Calculated properties

formula & space group & case & method & result \\
\hline
Sr2TiIrO6 & C2/m & on the lattice of Sr2HfIrO6 & PBEsol & density of states within about 0.2 eV of the Fermi energy 0.455 states/eV per atom; G$_{VRH}$ 71.10 GPa; E$_{VRH}$ 181.9 GPa; Poisson's ratio (Voigt–Reuss–Hill average) 0.279; speed of sound (longitudinal, polycrystalline) 5.904 km/s; transverse sound velocity v$_t$ of the polycrystalline aggregate 3.269 km/s \\
CrB-type scandium monosilicide & - & (100)-plane biaxial strain: +3%, cell clamped out of plane & vdW-DF3-opt1 & density of states within about 0.2 eV of the Fermi energy 0.598 states/eV per atom; mean Fermi velocity ⟨v$_F$⟩ 3.863 10⁵ m/s \\
La$_2$RhCuB$_2$N$_2$ & #115 & - & PET-OMat-S (machine-learned potential) & average volume per atom 13.8 Å^3/atom \\
Si3Ge7 & I-4m2 & +2.4% uniaxial strain along [100] & HSE06 & cell length c 27.73 Å; calculated density 4.421 g/cc; nearest-neighbor distance averaged over all atoms 2.424 Å; shortest Si–neighbor distance in the first coordination shell 2.381 Å; distance from Si to its farthest first-shell neighbor 2.434 Å; average Poisson strain -0.393 % \\
CuAl2-type AgIn$_2$ & - & +1% strain applied along the [110] axis & HSEsol & density of states within about 0.2 eV of the Fermi energy 0.303 states/eV per atom \\
CoPd$_4$ & #87 & spin polarization neglected & TM & calculated VBM–CBM gap 0.00 eV \\
KTiTe2 & R3m & on the lattice of KZrTe2 & PBEsol & C12 13.08 GPa; C13 16.29 GPa; C33 56.33 GPa; C44 15.99 GPa; largest atomic spin magnetic moment 0.896 μB; Poisson's ratio (Voigt–Reuss–Hill average) 0.240 \\
Nb$_3$Si$_5$C$_8$ & #156 & +2.4% strain applied along the [1$\bar{1}$00] axis & r2SCAN & average Poisson strain -0.494 % \\